DFT results

- amorphous oxide of Ga and Zn in the atomic ratio 5:1, Ga atom (bonded to 4 O at 1.81 to 1.96 Å), quenched structure 5, no defects: r2SCAN meta-GGA (remark: such values missed their lab check; a learned potential made the glass) quadrupole coupling C_Q of ⁷¹Ga -19.0 MHz, field-gradient asymmetry η 0.81
- amorphous InGaZnO_x (In/Ga/Zn molar ratio 1/1/2), Ga atom (bonded to 4 O; 3.98 Å from the defect) at an O vacancy holding one H (charge +1; as H on metal; the missing O was bonded to 1 In and 2 Zn; nearest metals Zn at 1.9 Å, Zn at 1.9 Å, In at 2.8 Å, Ga at 3.2 Å and Ga at 3.4 Å): LAK on r2SCAN geometries (remark: such values missed their lab check; a learned potential made the glass) quadrupole coupling C_Q of ⁷¹Ga 11.9 MHz
- amorphous oxide of In and Ga in the atomic ratio 1:2, Ga atom (bonded to 5 O; 3.43 Å from the defect) at an O vacancy holding one H (charge +1; as H on metal; the missing O was bonded to 2 In and 1 Ga; nearest metals Ga at 1.7 Å, In at 2.1 Å, In at 2.3 Å, Ga at 3.4 Å and Ga at 3.5 Å): HSE06 on r2SCAN geometries (remark: such values missed their lab check; a learned potential made the glass) quadrupole coupling C_Q of ⁷¹Ga 22.0 MHz
- InGaZnO4 in the amorphous phase, Ga atom (bonded to 5 O; to 6 O without the defect; 3.64 Å from the defect) at an O vacancy holding one H (charge -1; as H on metal; the missing O was bonded to 1 Ga and 3 Zn; nearest metals Zn at 1.6 Å, Zn at 1.8 Å, Ga at 1.9 Å, Zn at 2.0 Å and In at 3.4 Å): LAK on r2SCAN geometries (remark: such values missed their lab check; a learned potential made the glass; metals trap two of the electrons, and in HSE06 such forms are almost never as stable as charge +1) quadrupole coupling C_Q of ⁷¹Ga 15.3 MHz
- amorphous In-Ga-Zn oxide (In:Ga:Zn = 1:4:1), Ga atom (bonded to 5 O; 2.83 Å from the defect) at an O vacancy holding one H (charge -1; as H on metal; the missing O was bonded to 1 In, 1 Ga and 1 Zn; nearest metals Zn at 2.2 Å, Ga at 2.2 Å, In at 2.5 Å, Ga at 2.8 Å and Zn at 3.1 Å): HSE06 on r2SCAN geometries (remark: such values missed their lab check; a learned potential made the glass; it may ionize in a larger cell; metals trap two of the electrons, and in HSE06 such forms are almost never as stable as charge +1) quadrupole coupling C_Q of ⁷¹Ga -14.2 MHz
- amorphous Ga-Zn oxide (Ga:Zn = 1:5), Ga atom (bonded to 5 O; to 4 O without the defect; 3.74 Å from the defect) at an O vacancy with one H 2.8 Å away (charge -1; as H on metal; the missing O was bonded to 1 Ga and 2 Zn; the metals nearest to the vacant site are Zn at 1.5 Å, Ga at 1.6 Å, Zn at 1.9 Å, Zn at 3.2 Å and Zn at 3.5 Å): HSE06 on r2SCAN geometries (remark: such values missed their lab check; a learned potential made the glass; metals trap two of the electrons, and in HSE06 such forms are almost never as stable as charge +1; the sign means little, as η is near 1) quadrupole coupling C_Q of ⁷¹Ga -8.0 MHz
- amorphous InGaZnO_x (In/Ga/Zn molar ratio 1/2/1), Ga atom (bonded to 4 O; 3.92 Å from the defect) at interstitial H (charge +1; as a hydroxyl; nearest metals Ga at 2.3 Å, Ga at 2.4 Å, In at 2.8 Å, Ga at 2.9 Å and In at 3.0 Å): LAK on r2SCAN geometries (remark: such values missed their lab check; a learned potential made the glass; includes a lasting rearrangement of the glass) quadrupole coupling C_Q of ⁷¹Ga -12.7 MHz
- amorphous oxide of Ga and Zn in the atomic ratio 2:1, Ga atom (with a share of the trapped electrons; neighbours O at 1.86, 1.94 and 1.95 Å; nearest metal Ga at 2.53 Å; 1.42 Å from the defect) at an O vacancy with one H 2.6 Å away (charge -1; as H on metal; the missing O was bonded to 3 Ga; the metals nearest to the vacant site are Ga at 1.4 Å, Ga at 1.6 Å, Ga at 2.2 Å, Ga at 3.4 Å and Zn at 3.4 Å): HSE06 on r2SCAN geometries (remark: such values missed their lab check; a learned potential made the glass; metals trap two of the electrons) quadrupole coupling C_Q of ⁷¹Ga -25.0 MHz, field-gradient asymmetry η 0.59
- amorphous InGaZnO_x (In/Ga/Zn molar ratio 2/3/1), Ga atom (bonded to 4 O; to 5 O without the defect; 2.66 Å from the defect) at an O vacancy holding two H (charge +2; as one H on metal and a hydroxyl; the missing O was bonded to 2 In and 2 Ga; nearest metals Ga at 1.9 Å, Ga at 2.4 Å, In at 2.5 Å, In at 3.0 Å and In at 3.4 Å): HSE06 on r2SCAN geometries (remark: such values missed their lab check; a learned potential made the glass) quadrupole coupling C_Q of ⁷¹Ga -13.3 MHz
- amorphous InGaZnO_x (In/Ga/Zn molar ratio 3/2/1), Ga atom (bonded to 5 O at 1.87 to 2.17 Å), quenched structure 6, no defects: r2SCAN meta-GGA (remark: such values missed their lab check; a learned potential made the glass; the sign means little, as η is near 1) quadrupole coupling C_Q of ⁷¹Ga -13.2 MHz, field-gradient asymmetry η 1
- Ga2O3 in the amorphous phase, Ga atom (bonded to 4 O at 1.82 to 1.93 Å), quenched structure 6, no defects: r2SCAN meta-GGA (remark: such values missed their lab check; a learned potential made the glass) quadrupole coupling C_Q of ⁷¹Ga -19.6 MHz, field-gradient asymmetry η 0.58
- amorphous oxide of In and Ga in the atomic ratio 3:1, Ga atom (bonded to 5 O; 3.91 Å from the defect) at an O vacancy holding one H (charge +1; as H on metal; the missing O was bonded to 4 In; nearest metals In at 1.9 Å, In at 2.3 Å, In at 2.6 Å, In at 2.8 Å and In at 3.3 Å): HSE06 on r2SCAN geometries (remark: such values missed their lab check; a learned potential made the glass) quadrupole coupling C_Q of ⁷¹Ga 23.1 MHz
- amorphous oxide of In and Ga in the atomic ratio 1:5, Ga atom (bonded to 5 O at 1.89 to 2.00 Å), quenched structure 6, no defects: HSE06 on r2SCAN geometries (remark: such values missed their lab check; a learned potential made the glass) quadrupole coupling C_Q of ⁷¹Ga 13.4 MHz
- amorphous oxide of In and Ga in the atomic ratio 2:1, Ga atom (bonded to 4 O at 1.81 to 1.87 Å), quenched structure 5, no defects: r2SCAN meta-GGA (remark: such values missed their lab check; a learned potential made the glass) quadrupole coupling C_Q of ⁷¹Ga -22.1 MHz, field-gradient asymmetry η 0.89
- amorphous Ga-Zn oxide (Ga:Zn = 1:2), Ga atom (bonded to 4 O; 3.78 Å from the defect) at an O vacancy holding one H (charge +1; as H on metal; the missing O was bonded to 3 Ga; nearest metals Ga at 1.8 Å, Ga at 1.9 Å, Ga at 2.5 Å, Zn at 3.4 Å and Zn at 3.6 Å): r2SCAN meta-GGA (remark: such values missed their lab check; a learned potential made the glass; includes a lasting rearrangement of the glass) quadrupole coupling C_Q of ⁷¹Ga 23.4 MHz, field-gradient asymmetry η 0.78
- amorphous oxide of In and Ga in the atomic ratio 1:1, Ga atom (bonded to 5 O; to 4 O without the defect; 3.68 Å from the defect) at an O vacancy holding one H (charge -1; as H on metal; the missing O was bonded to 3 In and 1 Ga; nearest metals Ga at 1.9 Å, In at 2.4 Å, In at 2.6 Å, In at 2.7 Å and In at 3.1 Å): r2SCAN meta-GGA (remark: such values missed their lab check; a learned potential made the glass; it may ionize in a larger cell; metals trap two of the electrons, and in HSE06 such forms are almost never as stable as charge +1; includes a lasting rearrangement of the glass; the sign means little, as η is near 1) quadrupole coupling C_Q of ⁷¹Ga 18.3 MHz, field-gradient asymmetry η 0.92